According to r2SCAN+rVV10, the reaction Ge-S + HCl → Ge-Cl + H-S of one molecule with one Ge-S bond in amorphous-phase GeS2 (reactant state with the molecule at the site, one scissile bond of 2.35 Å picked for a low-energy TS, attacked Ge centre bearing 2 S, departing S bearing 2 Ge at 83° to the scissile bond) (remark: a learned potential made the glass) has an interatomic distance from the attacked Ge center to the leaving-group S of 2.35 Å, a r(Ge_attacked–Cl_molecule) of 2.78 Å, a Cl(molecule)–H(transferred) distance of 1.31 Å and an internuclear distance r from the migrating H to the leaving-group S of 3.00 Å.